Simulation summary

1. elementary step CH3OH* → CH3* + OH* on Mo(110) at an F precoverage of 7.1 nm⁻², lateral cell area: 1.12 nm²: r2SCAN+rVV10//rev-vdW-DF2 (remark: the same calculation in rev-vdW-DF2 missed its lab check on clean surfaces' barriers; the barrier may be too high, as the path starts above the reactants' lowest state; the layer rearranges into a higher form than its reference, and a lower one may exist) activation barrier from the adsorbed reactant 1.34 eV, energy of the transition state relative to the gas-phase reactant 0.23 eV, energy of the transition state less that on the clean surface, both relative to the gas 0.04 eV
2. the reaction CH3CH2CH2CH2* → CH3CH2CH2CH* + H* on Ru(10-15): RPBE//rev-vdW-DF2 activation barrier from the adsorbed reactant 0.52 eV